First-principles data

When Zr3O2 (space group R-3c) is calculated with G₀W₀@r2SCAN, the reduction in band dispersion at EF by G₀W₀ corrections to r²SCAN is 0.00 %, the occupied quasiparticle bandwidth from one-shot GW on r2SCAN is 3.82 eV and the G_0W_0(r²SCAN) QP spectral weight Z at the Fermi energy is 0.70.